V4AgAlC2 in P-6m2 / PET-OMat-S (machine-learned potential) / C44: 67.01 GPa / Poisson's ratio (Voigt–Reuss–Hill average): 0.268 / longitudinal sound velocity v_l (polycrystalline): 6.577 km/s / polycrystalline transverse sound velocity: 3.701 km/s / elastic-constant Debye temperature T_D: 530.0 K
Ag6TeSe6 in R-3m / HISS / cell volume per atom: 24 Å^3/atom
MgZn3Si2O8 in Cm / SevenNet-0+D3(BJ) (machine-learned potential) / largest normal-mode wavenumber at the simulation cell's Brillouin-zone center: 815.5 cm⁻¹
ordered Ga0.5In0.5F2 in C2/c / HSE03+SOC / computed energy band gap: 3.0 eV
Cs2HfCl4Br2 in C2/m, ε_biax = +3% in the (100) plane / r2SCAN meta-GGA / static ε_r: 7
Pb3Si4 in R-3m, keeping the Sn3Si4 lattice / GGA-PBEsol / density of states N(E) averaged over approximately E_F ± 0.4 eV: 0.142 states/eV per atom
Cs2WOCl5 in I4mm / v2-sregTM / density of states N(E) averaged over approximately E_F ± 0.2 eV: 0.494 states/eV per atom
Ga3AlP2Sb2 in R3m / HSE06 hybrid DFT / heat of formation: -0.3 eV/atom